{"formula": "YGa3N4", "sg": "Pmm2", "case": "at the lattice parameters of InGa3N4", "xc": "GGA-PBEsol", "static relative permittivity": 12}
{"formula": "LiKSO4", "sg": "I-4", "case": "at the lattice parameters of LiAgSO4", "xc": "r²SCAN", "remark": "without LO-TO splitting", "ω_max(Γ) [cm^-1]": 1168}